Calculated properties

Compound  Symmetry  Functional  Total magnetic moment per atom [Bohr magnetons per atom]
Si3As2S3  C2  r2SCAN  0.00
GeS3  P21/c  r2SCAN+rVV10  0.00